Computed values

| compound | space group | system | functional | remark | result |
|---|---|---|---|---|---|
| Au4 In1 P10 | R3m | N_i[0] defect, 30-atom supercell, referenced to the pure elements | r2SCAN-L | doubtful: it includes the strain energy of another functional's geometry | ΔEf 1.5 eV |
| Sc4GeO8 | C2/m | (100) surface, 15.1 Å film | r2SCAN+D3(BJ)-ATM | - | surface energy per unit area 1.5 J m-2 |
| Cr3 K1 S5 | C2/m | - | r2SCAN+rVV10 | not the ground state | maximum site-projected spin moment 2.911 μ_B |
| L12 TiAl3 | Pm-3m | Sn substituting for Ti, 1 in 8 | DFT-LDA | - | density of states N(E) averaged over approximately EF ± 0.4 eV 0.560 states/eV per atom |
| Ca1 Nb6 Sn6 | P6/mmm | In_Sn defect (site 1 of 3), substituted fraction x = 1/12 | GGA-PBEsol | - | substitution energy 0.8 eV |
| full-Heusler CrCo2Ga | - | Mn_Cr defect, substituted fraction x = 1/8 | GGA-PBEsol | - | lattice parameter a 5.642 Å; ⟨dNN⟩ (dopant site, 8-fold coordination) 2.459 Å; ΔV_atom/V_atom -0.047 % |
| Co3 Sc1 Ti2 (1 0 1) | P4/mmm | 11.3 Å thick | r²SCAN | doubtful | density of states N(E) averaged over approximately EF ± 0.2 eV 0.521 states/eV per atom; spin polarization P close to the Fermi level 43.19 %; maximum site-projected spin moment 1.456 μ_B |
| Mg1 N2 Zr1 (1 0 1) | I4_1/amd | 16.0 Å thick | PET-OMAD-S (machine-learned potential) | - | surface energy per unit area 1.7 J m-2 |